First-principles data

Q: What does hybrid DFT (HSE06) give for zinc on the aluminum site (ZnAl) (site 2 of 3) in ordered In0.5Al0.5N (Cm, No. 8) (1 in 8)?
A: The substitution energy is 4.76 eV.

Task: estimate the DFT (PBEsol) result for germanium on the cobalt site (GeCo) in L21 FeCo2Si (1 in 16).
Answer: substitution energy 2.43 eV

Q: What does hybrid DFT (HSE06) give for CaMg2Al2N4 (Cm)?
A: The onset of strong absorption (10 per μm) is 4.748 eV, the reflectance at 589 nm is 13.03 %, the refractive index at 589 nm is 2.130, the extinction coefficient at 589 nm is 0.000, the refractive index at 193 nm is 2.627 and the extinction coefficient at 193 nm is 1.022.

Task: estimate the MACE-MPA-0 (machine-learned potential) result for Ga6Co4TiSc (Amm2, No. 38).
Answer: transverse speed of sound in a polycrystal 2.089 km/s and elastic Debye temperature 288.3 K

Task: estimate the DFT (PBEsol) result for a neutral B interstitial in PtAgBi2O6 (R3) (30-atom cell, from the pure elements).
Answer: formation energy -3.81 eV

Task: estimate the DFT (PBEsol) result for the (100) surface of Ba3Sn2 (P43212) (6.5 Å film).
Answer: surface energy 0.56 J/m2

Q: What does SevenNet-l3i5 (machine-learned potential) give for Y3Si (Pnma, No. 62)?
A: The bulk modulus is 57 GPa.

Q: What does mBEEF give for a neutral sulfur antisite on the tellurium site (STe) (next to 4 Cd) in Zn2Cd3S2Te3 (Cm, No. 8) (30-atom cell, from the pure elements) (remark: doubtful: it includes the strain energy of another functional's geometry)?
A: The formation energy is -0.87 eV.

Task: estimate the AM05 result for the (0 0 1) facet of Ca2PN3 (Cmce, No. 64) (11.2 Å film).
Answer: ionization potential 3.74 eV

Q: What does evGW0@r²SCAN give for the (100) surface of RbSrCl2Br (P4/mbm) (3.8 Å film) (remark: doubtful)?
A: The calculated band gap is 8.06 eV.

Task: estimate the HISS result for the (0001) facet of Zn2PdMg4 (R-3m, No. 166) (14.4 Å film).
Answer: work function 3.38 eV

Task: estimate the rev-vdW-DF2+SOC result for a slab cut parallel to the (0001) plane of Co4Fe (about 8 Å thick ({111} on the underlying cubic axes), with Mn for the outermost Co).
Answer: magnetic moment 2.24 μB/atom

Task: estimate the DFT (r2SCAN) result for the (11-20) surface of CaZnPH (R-3m) (4.0 Å film).
Answer: electron affinity 2.38 eV

Q: What does PET-OMat-S (machine-learned potential) give for lead on the yttrium site (PbY) (site 2 of 3) in B-type Y2O3 (1 in 12)?
A: The substitution energy is 7.07 eV.

Q: What does DFT (PBEsol) give for the (100) surface of Ni3Cu4 (C2/m) (4.1 Å film)?
A: The magnetic moment is 0.14 μB/atom.

Task: estimate the DFT (PBEsol) result for the (010) surface of KCNSe (Pbcm) (6.7 Å film).
Answer: surface energy 0.16 J/m2

Q: What does r²SCAN+SOC give for the neutral thallium vacancy (VTl) in Tl2AgPdCl6 (Fm-3m, No. 225) (40-atom cell)?
A: The density of states within about 0.4 eV of the Fermi level is 0.243 states/eV per atom.

Task: estimate the hybrid DFT (HSE06) result for a slab cut parallel to the (010) plane of AuHfN (about 10 Å thick (on the ordered crystal's own axes), with Cu for the outermost Au).
Answer: work function 3.28 eV

Task: estimate the HSE12 result for the (0001) surface of RhPt2Ga2 (P-3m1) (10.4 Å film) (remark: doubtful).
Answer: density of states within about 0.2 eV of the Fermi level 0.255 states/eV per atom

Q: What does hybrid DFT (HSE06) give for Mg3Rh2NiIn3 (P-62m) (remark: doubtful: the k-mesh, or the interpolation on it, may be too coarse)?
A: The density of states within about 0.2 eV of the Fermi level is 0.291 states/eV per atom.

Task: estimate the HSE03 result for the (110) surface of GaVO4 (Cmcm) (13.8 Å film).
Answer: calculated smallest direct gap 1.479 eV

Task: estimate the DFT (r2SCAN) result for aluminum on the boron site (Al_B) (4-fold site) in VB3 (C2/m, No. 12) (1 in 18).
Answer: lattice constant a 7.752 Å, lattice constant b 2.982 Å, lattice constant c 5.938 Å, mean distance from the doped site to its 4 nearest neighbours 2.091 Å and change in volume per atom 5.059 %

Q: What does DFT (PBEsol) give for cadmium on the platinum site (CdPt) in damiaoite (In2Pt) (1 in 8)?
A: The density of states within about 0.4 eV of the Fermi level is 0.404 states/eV per atom.

Task: estimate the TASK result for a nanosheet of PbAt2 (R-3m, No. 166) (3 layers).
Answer: electron effective mass 0.24 m_e

Q: What does hybrid DFT (HSE06) give for the (110) surface of Na5Cl4Br (C2/m) (11.4 Å film)?
A: The ionization potential is 7.28 eV.

Q: What does DFT (PBEsol) give for the (11-20) facet of SrGe2 (R-3m, No. 166) (8.2 Å film)?
A: The ionization potential is 3.34 eV.

Task: estimate the DFT (PBEsol) result for the (1 0 1) facet of Al4Cr (I4/m, No. 87) (12.1 Å film).
Answer: surface energy 1.60 J/m2

Q: What does optB88-vdW give for the (100) surface of SrAg3Ga (I4mm) (7.0 Å film)?
A: The density of states within about 0.2 eV of the Fermi level is 0.535 states/eV per atom.

Task: estimate the DFT (r2SCAN) result for YLaO3 (Pmn21, No. 31).
Answer: volume 14.3 Å³/atom

Task: estimate the DFT (r2SCAN) result for IrZr6Te2 (P31m, No. 157).
Answer: density of states within about 0.4 eV of the Fermi level 0.630 states/eV per atom

Task: estimate the hybrid DFT (HSE06) result for the (1 0 0) facet of ZnAgPS4 (I-4, No. 82) (11.3 Å film).
Answer: calculated band gap 3.62 eV
As measured, bulk ZnAgPS4 (phase not stated) has a band gap of 2.76 eV.

Task: estimate the DFT (PBEsol) result for Si substituting for P (site 1 of 3) in In8P3Sb5 (P4mm) (1 in 6).
Answer: density of states within about 0.4 eV of the Fermi level 0.424 states/eV per atom